Simulation summary

We ran r2SCAN+rVV10 on O$_{Sb}$ in ordered AlSb$_{0.5}$As$_{0.5}$ [P$\bar{4}$m2] (an ordered alloy) and found that its closest oxygen–aluminum distance, charge state -1 is 1.73 Å and its O dopant offset from the lattice site at q = -1 is 1.22 Å.

When O on Sb's site in Al8SbAs7 [F-43m] (an ordered alloy) is calculated with r2SCAN meta-GGA (remark: this charge state isn't settled), the closest oxygen–aluminum distance, charge state 0 is 1.90 Å, the O dopant offset from the lattice site at q = 0 is 0.66 Å, the closest oxygen–aluminum distance, charge state -1 is 1.85 Å and the O dopant offset from the lattice site at q = -1 is 0.85 Å.